Relaxed structures from a DFT study of the gas-phase ligand exchange Ta((CH3)3CN)(N(CH3)2)3 + BCl3 → Ta((CH3)3CN)(N(CH3)2)2Cl + BCl2N(CH3)2

They can include metastable forms and fragments. Learned potentials proposed many of the starting structures.

The products' complex (1 B, 10 C, 3 Cl, 27 H, 4 N and 1 Ta atoms, singlet), relaxed in ωB97X-D3(BJ):
46
pbc="F F F"
Ta 0.738 -0.228 -0.328
C -0.284 3.265 -1.655
H -0.668 4.296 -1.717
H 0.814 3.292 -1.726
H -0.67 2.698 -2.516
C -0.714 2.603 -0.338
C -0.166 3.394 0.857
H -0.472 2.918 1.801
H 0.934 3.43 0.819
H -0.55 4.427 0.848
C -2.243 2.511 -0.255
H -2.64 1.906 -1.085
H -2.695 3.515 -0.311
H -2.547 2.047 0.696
N -0.162 1.267 -0.306
C 1.244 -2.116 -2.466
H 0.657 -3.007 -2.755
H 1.921 -1.856 -3.3
H 1.891 -2.403 -1.617
N 0.394 -0.99 -2.114
C -0.493 -0.586 -3.186
H 0.079 -0.274 -4.08
H -1.16 -1.416 -3.488
H -1.113 0.258 -2.858
C -2.135 -1.289 0.371
H -2.353 -0.239 0.571
H -2.322 -1.495 -0.693
H -2.796 -1.922 0.986
N -0.721 -1.586 0.673
C -0.484 -2.989 0.271
H -0.761 -3.111 -0.785
H -1.084 -3.671 0.891
H 0.567 -3.275 0.39
C 1.736 0.446 2.608
H 2.749 0.71 2.271
H 1.077 1.302 2.446
H 1.756 0.21 3.685
N 1.268 -0.724 1.836
C 2.312 -1.766 1.954
H 2.438 -2.062 3.006
H 3.259 -1.371 1.563
H 2.051 -2.668 1.389
Cl -1.225 0.133 2.855
B -0.201 -1.22 2.126
Cl 3.036 0.305 -0.614
Cl -0.263 -2.67 3.283

An intermediate (1 B, 10 C, 3 Cl, 27 H, 4 N and 1 Ta atoms, singlet), relaxed in ωB97X-D3(BJ):
46
pbc="F F F"
Ta 0.04 -0.517 -0.49
C -0.134 2.553 2.138
H 0.927 2.325 2.319
H -0.332 3.576 2.496
H -0.744 1.855 2.732
C -0.467 2.425 0.643
C 0.436 3.363 -0.172
H 0.209 3.284 -1.246
H 1.495 3.099 -0.03
H 0.294 4.411 0.138
C -1.946 2.771 0.408
H -2.162 3.805 0.722
H -2.201 2.667 -0.657
H -2.593 2.089 0.98
N -0.245 1.067 0.213
C 2.704 0.089 1.22
H 2.121 0.266 2.134
H 2.698 1.002 0.617
H 3.743 -0.16 1.49
N 2.092 -1.026 0.468
C 2.099 -2.223 1.331
H 3.133 -2.486 1.608
H 1.517 -2.016 2.24
H 1.647 -3.075 0.813
C -1.346 -1.615 -2.964
H -1.215 -2.527 -2.363
H -2.415 -1.562 -3.245
H -0.756 -1.742 -3.892
N -0.948 -0.431 -2.227
C -1.204 0.777 -2.986
H -0.636 0.782 -3.937
H -2.278 0.873 -3.238
H -0.905 1.663 -2.411
C -1.776 -1.301 1.875
H -1.442 -1.855 2.774
H -1.651 -0.228 2.059
H -2.855 -1.51 1.742
N -1.018 -1.701 0.703
C -1.203 -3.116 0.422
H -2.263 -3.348 0.206
H -0.894 -3.736 1.285
H -0.604 -3.439 -0.441
Cl 1.627 -2.565 -1.727
B 2.712 -1.244 -0.91
Cl 4.469 -1.647 -0.972
Cl 2.271 0.328 -1.869

An intermediate (1 B, 10 C, 3 Cl, 27 H, 4 N and 1 Ta atoms, singlet), relaxed in ωB97X-D3(BJ):
46
pbc="F F F"
Ta -0.145 -0.268 0.721
C -1.561 1.52 -2.497
H -1.97 2.211 -1.744
H -1.617 2.006 -3.485
H -2.194 0.62 -2.512
C -0.11 1.149 -2.151
C 0.762 2.414 -2.12
H 1.801 2.163 -1.856
H 0.385 3.129 -1.374
H 0.765 2.91 -3.104
C 0.44 0.167 -3.197
H -0.164 -0.753 -3.225
H 0.425 0.617 -4.202
H 1.48 -0.111 -2.965
N -0.103 0.527 -0.849
C 1.97 -2.211 -0.104
H 1.35 -2.949 0.418
H 2.987 -2.617 -0.209
H 1.548 -2.022 -1.103
N 2.001 -0.938 0.658
C 2.938 -0.01 -0.011
H 3.975 -0.355 0.134
H 2.706 0.022 -1.082
H 2.835 0.997 0.407
C -2.309 -2.203 1.52
H -3.383 -1.973 1.387
H -2.001 -1.773 2.483
H -2.201 -3.301 1.596
N -1.526 -1.666 0.418
C -2.045 -2.109 -0.863
H -2.035 -3.213 -0.93
H -1.435 -1.711 -1.683
H -3.09 -1.776 -1.014
C -1.085 0.977 3.312
H -0.43 1.609 3.939
H -2.136 1.234 3.54
H -0.912 -0.063 3.615
N -0.799 1.183 1.898
C -1.043 2.566 1.522
H -0.377 3.249 2.083
H -2.086 2.859 1.749
H -0.867 2.709 0.451
Cl 2.461 0.493 2.99
B 2.321 -1.139 2.159
Cl 0.717 -1.959 2.808
Cl 3.758 -2.21 2.473
